formula  system  functional  remark  result
monoclinic HfO2(010) between Mo(110) electrodes  N on O's site (1.4 Å outside the electrode's outer plane; nearest its centre are N at 0.0 Å, Mo at 2.1 Å and Mo at 2.1 Å) in a stack  PBEsol on r2SCAN geometries  atoms' shifts narrowly missed their lab check; one small model of the interface  defect-induced Mo 3d BE shift without final-state effects (one atom 2.1 Å from the defect center, lower signed value of the 2 site types there) -0.18 eV; change in Mo 3d binding energy on introducing the defect (initial-state model, single atom, higher in value of 2 kinds of site 2.1 Å from the defect centre) -0.02 eV; defect-induced Hf 4f BE shift without final-state effects (one atom 2.2 Å from the defect center, lower signed value of the 2 site types there) -0.18 eV; change in Hf 4f binding energy on introducing the defect (initial-state model, single atom, higher in value of 2 kinds of site 2.2 Å from the defect centre) -0.02 eV; defect-induced initial-state Mo 3d core-level shift for one atom 2.3 Å from the defect center 0.31 eV; defect-induced O 1s BE shift without final-state effects (one atom 2.7 Å from the defect center, lower signed value of the 2 site types there) -0.03 eV
Mo(110)/a-SiO$_2$/Mo(110) stack with 1.8 extra O atoms per nm²  Mg on Si's site (3.2 Å into the amorphous SiO2 from the electrode's outer plane; nearest its centre are Mg at 0.0 Å, O at 1.8 Å and O at 2.0 Å) in a stack  PBEsol on r2SCAN geometries  atoms' shifts narrowly missed their lab check; one small model of the interface; the stack has a lower, rebuilt form; includes a wider rearrangement of the stack  defect-induced initial-state Mo 3d core-level shift for one atom 3.9 Å from the defect center 0.44 eV; defect-induced initial-state O 1s core-level shift for one atom 4.0 Å from the defect center -0.06 eV; defect-induced initial-state O 1s core-level shift for one atom 4.1 Å from the defect center 0.06 eV